First-principles data

potassium silver chloride KAg4Cl5 (I-4)
functional: r²SCAN
total magnetic moment per atom: 0.0 Bohr magnetons per atom

rubidium potassium chromium selenide RbKCr2Se2 (P4mm)
functional: r²SCAN
total magnetic moment per atom: 0.0 Bohr magnetons per atom

potassium technetium fluoride K2Tc2F11 (I4/mmm)
functional: r²SCAN
remark: the magnetic order is undecided
total magnetic moment per atom: 0.0 Bohr magnetons per atom

Rb2AgP3S9 (P1)
functional: HSEsol
total magnetic moment per atom: 0.0 Bohr magnetons per atom

La-Ir compound La4Ir3 (I-43d)
functional: GGA-PBE
total magnetic moment per atom: 0.0 Bohr magnetons per atom

niobium vanadium carbide Nb2VC2 (R3m)
functional: r²SCAN
total magnetic moment per atom: 0.0 Bohr magnetons per atom

potassium gold telluride KAuTe (Cmcm)
functional: rev-vdW-DF2
total magnetic moment per atom: 0.0 Bohr magnetons per atom

cadmium nickel fluoride CdNiF6 (R-3)
functional: r²SCAN
total magnetic moment per atom: 0.0 Bohr magnetons per atom

barium technetium arsenide BaTc2As2 (I4/mmm)
functional: r²SCAN
remark: the magnetic order is undecided
total magnetic moment per atom: 0.3 Bohr magnetons per atom

strontium lutetium copper telluride SrLuCuTe3 (Cmcm)
functional: r²SCAN
total magnetic moment per atom: 0.0 Bohr magnetons per atom

rubidium tin bromide RbSnBr3 (Pna2_1)
functional: r2SCAN+rVV10
total magnetic moment per atom: 0.0 Bohr magnetons per atom

Sc-V-Ru compound ScVRu2 (Fm-3m)
functional: r²SCAN
total magnetic moment per atom: 0.0 Bohr magnetons per atom

cesium gold sulfide CsAuS (Pmma)
functional: r2SCAN+rVV10
total magnetic moment per atom: 0.0 Bohr magnetons per atom

silver platinum chloride Ag2PtCl6 (R-3)
functional: r2SCAN+rVV10
total magnetic moment per atom: 0.0 Bohr magnetons per atom

SrSbAs (P21/m)
functional: r2SCAN+rVV10
total magnetic moment per atom: 0.0 Bohr magnetons per atom

K2B3H11 (Cm)
functional: GGA-PBE
total magnetic moment per atom: 0.0 Bohr magnetons per atom

K6Ni5Mn6O21(O2) (P1)
functional: r2SCAN+U
total magnetic moment per atom: 0.0 Bohr magnetons per atom

cesium tantalum chloride CsTaCl6 (R-3)
functional: r2SCAN+rVV10
total magnetic moment per atom: 0.0 Bohr magnetons per atom

sodium gold oxide NaAuO2 (C2/m)
functional: HSE
total magnetic moment per atom: 0.0 Bohr magnetons per atom

ThNBr (P4/nmm)
functional: vdW-DF-cx
total magnetic moment per atom: 0.0 Bohr magnetons per atom

Ta-V-Be compound TaVBe (Imma)
functional: r²SCAN
total magnetic moment per atom: 0.0 Bohr magnetons per atom

CsMnSbSe4 (I-4)
functional: r²SCAN
total magnetic moment per atom: 0.0 Bohr magnetons per atom

strontium rhodium antimonide SrRh3Sb2 (P6/mmm)
functional: r²SCAN
total magnetic moment per atom: 0.0 Bohr magnetons per atom

MnFeO2(OH)2 (P1)
functional: r2SCAN+U+rVV10
remark: the magnetic order is undecided
total magnetic moment per atom: 0.0 Bohr magnetons per atom